DFT results

HfAgZn2 intermetallic in Fm-3m was studied in DFT (r2SCAN), where its density of states within about 0.2 eV of the Fermi level equals 0.428 states/eV per atom, its mean Fermi velocity equals 5.645 10⁵ m/s, its shear modulus (Hill average) equals 39.88 GPa, its Young's modulus (Hill average) equals 107.6 GPa, its elastic constant C11 equals 147.3 GPa and its elastic constant C12 equals 103.7 GPa. La3Zn2N3P2 in I4/mmm was studied in hybrid DFT (HSE06), where its density of states within about 0.2 eV of the Fermi level equals 0.295 states/eV per atom. Within DFT (r2SCAN), Sr2Rh2GeSi in P4mm (-1% biaxial strain in the (001) plane) is found to have a density of states within about 0.2 eV of the Fermi level of 0.483 states/eV per atom and a mean in-plane stress, positive in tension of -1.430 GPa. Within DFT (r2SCAN), Cu4LiAl intermetallic in C2/m (+2% uniaxial strain parallel to [001]) is found to have a density of states within about 0.2 eV of the Fermi level of 0.284 states/eV per atom, an energy relative to the unstrained cell of 1.318 meV/atom and a uniaxial stress, positive in tension of 0.830 GPa. Al4As3N in Pm-3m (in the Ga4As3N lattice) was studied in MS-B86bl (remark: doubtful), where its density of states within about 0.2 eV of the Fermi level equals 0.419 states/eV per atom. CuGePS in R3m (under +4.5% shear between [0001] and [1-100]) was studied in rMS-RPBEl, where its density of states within about 0.2 eV of the Fermi level equals 0.046 states/eV per atom. In6CN2 in C2/m was studied in vdW-DF3-opt1, where its density of states within about 0.2 eV of the Fermi level equals 0.238 states/eV per atom. Within LAK, Mg2Sc2Co intermetallic in I4/mmm (at 4 gigapascals) is found to have a density of states within about 0.2 eV of the Fermi level of 0.289 states/eV per atom, a spin polarisation near the Fermi level of 45.81 % and a largest spin moment on one atom of 1.620 μB. NbAlMo6 intermetallic in P4/mmm was studied in hybrid DFT (HSE06), where its density of states within about 0.2 eV of the Fermi level equals 0.628 states/eV per atom. Within DFT (PBEsol), In4NAs3 in Pmm2 (in the In4NP3 lattice) is found to have a density of states within about 0.2 eV of the Fermi level of 0.049 states/eV per atom. Within DFT (r2SCAN), D019 WIr3 in P6_3/mmc (+1.6% (11-20) biaxial strain, out-of-plane dimension fixed) is found to have a density of states within about 0.2 eV of the Fermi level of 0.547 states/eV per atom, an energy relative to the unstrained cell of 20.38 meV/atom and a mean in-plane stress, positive in tension of 13.53 GPa. Hf4Co2Cu intermetallic in R-3m (-1.2% uniaxial strain parallel to [0001]) was studied in optB88-vdW, where its density of states within about 0.2 eV of the Fermi level equals 1.038 states/eV per atom. calcium iridium nickel phosphide (Ca2IrNi3P4) in P-4m2 (at 8 gigapascals) was studied in r²SCAN+SOC, where its density of states within about 0.2 eV of the Fermi level equals 0.478 states/eV per atom. In2Al2NAs3 in Pmm2 (+1% uniaxial strain parallel to [001]) was studied in DFT (PBEsol), where its density of states within about 0.2 eV of the Fermi level equals 0.036 states/eV per atom, its energy relative to the unstrained cell equals 0.352 meV/atom and its uniaxial stress, positive in tension equals 0.531 GPa. Within DFT (r2SCAN), K2ZrTaO6 in Fm-3m is found to have a density of states within about 0.2 eV of the Fermi level of 0.519 states/eV per atom. Within r²SCAN+SOC, Ni2W2Si3Ge in P4mm is found to have a density of states within about 0.2 eV of the Fermi level of 0.684 states/eV per atom. Au2CuGa intermetallic in Fm-3m was studied in DFT (PBEsol), where its density of states within about 0.2 eV of the Fermi level equals 0.281 states/eV per atom and its mean Fermi velocity equals 12.00 10⁵ m/s. Within optB88-vdW, Ni2AgCu3Al2 intermetallic in R3m is found to have a density of states within about 0.2 eV of the Fermi level of 0.385 states/eV per atom. Within DFT (PBEsol), In4GaAs3Sb2 in Imm2 is found to have a density of states within about 0.2 eV of the Fermi level of 0.540 states/eV per atom. A freestanding sheet of tin molybdenum telluride (SnMoTe4) was studied in optB86b-vdW, where its density of states within about 0.2 eV of the Fermi level equals 0.697 states/eV per atom. Within DFT (PBEsol), zirconium niobium fluoride (ZrNbF6) in Fm-3m (remark: doubtful: a missing or small moment may come from starting with too little spin, or none) is found to have a density of states within about 0.2 eV of the Fermi level of 1.035 states/eV per atom. Within DFT (LDA), FeSi-type CrSi is found to have a density of states within about 0.2 eV of the Fermi level of 1.053 states/eV per atom. Mn2PbAl in P4/mmm (on the lattice of Mn2GaAl) was studied in HLE17, where its density of states within about 0.2 eV of the Fermi level equals 0.550 states/eV per atom, its mean Fermi velocity equals 4.401 10⁵ m/s, its spin polarisation near the Fermi level equals -42.88 % and its largest spin moment on one atom equals 2.976 μB. Within DFT (PBEsol), NbNi7 intermetallic in Fm-3m (in the NbRh7 lattice) is found to have a density of states within about 0.2 eV of the Fermi level of 1.321 states/eV per atom, a spin polarisation near the Fermi level of -69.26 % and a largest spin moment on one atom of 0.952 μB.